Computed values

With optB88-vdW, we obtain for Ge1 S3 Sb6 Sn2 Te9 (Cm) (remark: doubtful: it includes the strain energy of another functional's geometry) a formation energy of -0.2 eV/atom.